Calculations on Mn2Fe2Pd3Ni in F222 with HSE06 yield a density of states within about 0.4 eV of the Fermi level of 0.317 states/eV per atom, a spin polarisation near the Fermi level of -33.40 % and a largest spin moment on one atom of 4.156 μB. Calculations on V_Ti[0] (site 2 of 3) in Ti5Ga2N3 in R-3m, #166 (40-atom host supercell) with r2SCAN+SOC yield a density of states within about 0.4 eV of the Fermi level of 0.430 states/eV per atom.